Computed values

| Formula | Space group | Case | Functional | Average volume per atom [Å³ per atom] |
|---|---|---|---|---|
| HfTiSn3S5Se5 | P3m1 | - | MACE-MPA-0+D3(BJ) (machine-learned potential) | 22.9 |
| SnGe2Si3N8 | Pm | -2% uniaxial strain along [010] | PBE | 12.0 |